DFT results

Na2La2AsCl5 (I4/mmm) by PET-OMat-S+D3(BJ) (machine-learned potential) => cell volume per atom 31.0 Å³ per atom
V4C3 (R-3m) by MACE-MPA-0 (machine-learned potential) => ΔEf -0.51 eV/atom
TiTaNbCo (F-43m) by PBEsol (remark: without LO-TO splitting) => highest-frequency Γ mode without LO–TO splitting 251 cm⁻¹
Hf2BiSb3 (Fmm2) by HSE06 (remark: doubtful: it includes the strain energy of another functional's geometry) => ΔEf -0.43 eV/atom
FePt6Cu (P4/mmm) by EAM (force field) => elastic stiffness constant C44 99.75 GPa, VRH Poisson's ratio 0.370, polycrystalline longitudinal sound velocity 4.391 km/s, polycrystalline shear wave velocity 1.997 km/s, ΘD (elastic) 278.6 K
AuAgIn2 (P3m1), under 2 GPa by r2SCAN => cell volume per atom 20.6 Å³ per atom
LiGaMn2O6 (R3), ferromagnetic by LMBJ => magnetic moment per atom 0.60 μ_B/atom
Hf2TiS6 (C2/m) by rev-vdW-DF2 => ΔEf -1.63 eV/atom
Al2S3 (Imm2) by HSE06 => calculated density 2.265 g cm⁻³, ⟨dNN⟩ 2.221 Å, cell parameter a 3.664 Å, unit-cell parameter b 11.15 Å, lattice parameter c 5.388 Å, average first-shell bond length around the S site 2.264 Å [experiment: Al2S3 (wurtzite): density = 2550 kg/m³]
Hf3Sn (Pm-3m) by PBEsol => calculated density 13.01 g cm⁻³, ⟨dNN⟩ 3.090 Å, cell parameter a 4.370 Å, average of the 12 shortest interatomic distances from the Hf site 3.090 Å
ZrTi2Si2 (P4/mbm), -3% uniaxial strain along [001], other dimensions held by OFR2 => electronic DOS in a window of about ±0.2 eV centered on the Fermi energy 0.758 states/eV per atom
Mg2ScAs2 (P-3m1), (10-10) in-plane biaxial strain of -3%, no out-of-plane cell relaxation by rVV10 => electronic DOS in a window of about ±0.2 eV centered on the Fermi energy 0.469 states/eV per atom, E(ε) − E(0) 18.08 meV atom⁻¹, average in-plane stress (tensile positive) -4.869 GPa
Sr2TeSe2 (I4/mmm), under 1 GPa by PBEsol => cell volume per atom 28.9 Å³ per atom
Ru2PdNi3GeSi2 (Ama2) by PET-OMat-S (machine-learned potential) => bulk elastic modulus 206 GPa
NbZrAl4 (F-43m) by PET-OMAD-S (machine-learned potential) => lowest q = 0 optical phonon frequency ν_opt (minus sign if imaginary) 131.4 cm⁻¹
Lu2AsO2 (I4/mmm) by PBEsol => lowest q = 0 optical phonon frequency ν_opt (minus sign if imaginary) 62.51 cm⁻¹
Ti2TaCu6 (P6/mmm) by TM => electronic DOS in a window of about ±0.2 eV centered on the Fermi energy 0.492 states/eV per atom
Ru5Co2Ni5 (C2/m), lattice parameters set to Fe5Co2Ni5 values by PBEsol => calculated electronic band gap 0.00 eV
BaCoBi2 (Cmcm), spins alternating (001) planes by r2SCAN => magnetic moment per atom 0.00 μ_B/atom
Pd2AgSn (P4/mmm) by PBEsol => ΔEf -0.38 eV/atom
Cu4SnGeTe6 (Cm), [010] axis strained by +1%, remaining dimensions unchanged by PBEsol => electronic DOS in a window of about ±0.4 eV centered on the Fermi energy 0.248 states/eV per atom, E(ε) − E(0) 0.705 meV atom⁻¹, uniaxial normal stress (compression negative) 0.884 GPa
Sr4CaO5 (I4/m) by PBEsol => ΘD (elastic) 469.9 K
Ga7P6Sb (R3m) by PBEsol => ΔEf -0.32 eV/atom
B2SbAs (Cm), +1% axial strain in the [100] direction by HSE12s => electron effective mass m* 0.29 m0